ordered ZnS0.4Se0.4Te0.2 [R3m]
functional: LDA
remark: doubtful: the gap is so narrow that the bands may be inverted
mh* (harmonic average over directions): 0.243 mₑ

CaAg2Sn [P4/mmm]
functional: PBEsol
K0: 64 GPa

SnAlY [P-6m2], keeping the LaAlSn lattice
functional: r2SCAN
mean NN distance: 2.913 Å
average Y-site bond length (12 nearest neighbors): 3.448 Å

CdYCsI6 [P312]
functional: r2SCAN+SOC
electron effective mass: 0.79 mₑ